DFT results

Task: estimate the PET-OMAD-S (machine-learned potential) result for Ga5PAs3Sb (Imm2).
Answer: volume 23.2 Å³/atom